Computed values

PBEsol run on Ti4TaW13 (#8), middle pair (remark: doubtful: the reference from which the result counts may be unsound) finished: interaction energy of the pair (negative for attraction) = 0.033 eV
r2SCAN run on Ag9Ga2Sn16 (#8), close pair (remark: doubtful) finished: interaction energy of the pair (negative for attraction) = 0.045 eV
r2SCAN run on InAg8Te6 (#1), close pair (remark: doubtful: the cells may differ in a second way, such as a distortion that only some of them made, so their differences needn't come from the stated change) finished: interaction energy of the pair (negative for attraction) = -0.392 eV
TM run on Hf13Re2Te10 (#79), far pair (remark: doubtful: it includes the strain energy of another functional's geometry) finished: interaction energy of the pair (negative for attraction) = 1.149 eV